crystal; symmetry; case; theory; remark; result
ScZrBi; I4/mmm; neutral Sc vacancy, 30-atom cell; r2SCAN meta-GGA; -; "mean radial displacement of the defect's first coordination shell (positive outward) -0.054 Å; largest host-atom relaxation distance 0.061 Å"
Mn2AlSi; I4/mmm; -; DFT (PBEsol); -; bulk modulus B 176 GPa
Zr4GaSb; P4/mcc; Al substituting for Ga, 1 in 4; r2SCAN meta-GGA; -; average DOS within approximately ±0.4 eV of the Fermi level 0.638 states/eV per atom
PH4Br; P4/nmm; neutral Br vacancy, 48-atom cell; vdW-DF-cx; -; "net spin magnetic moment per cell 1 μB; maximum atom-resolved spin moment 0.025 μB"
Ta4Mo2C5; C2; -; r2SCAN meta-GGA; -; formation energy -0.53 eV atom⁻¹
AuInSn; F-43m; (110) face, 9.3 Å slab; r²SCAN+SOC; doubtful; workfunction 4.35 eV
alpha-RbN3; I4/mcm; -; PBEsol+D3; -; "calculated maximum gap around the Fermi energy 4.234 eV; calculated energy gap between occupied and unoccupied states 4.234 eV"
MgMnCu2S4; I-42m; -; PET-OMat-S (machine-learned potential); -; formation energy -0.61 eV atom⁻¹
Sr5Au2Ag; Fmmm; -; HSE06 hybrid DFT; -; average DOS within approximately ±0.4 eV of the Fermi level 0.547 states/eV per atom
CaAl2Se4; I422; (100) face, 11.2 Å slab; WC; -; IP 6.12 eV
Sr2Ir2CuSi3; Amm2; (010) surface, 6.3 Å film; DFT-LDA; -; average DOS within approximately ±0.2 eV of the Fermi level 0.546 states/eV per atom
LaYPd2In4; Amm2; (010) face, 9.1 Å slab; MACE-MPA-0 (machine-learned potential); -; γ_surf 0.91 J m-2